DFT results

* monoclinic AsBrCd3I2 [Pm, monoclinic]: r2SCAN+rVV10 bulk modulus B 17 GPa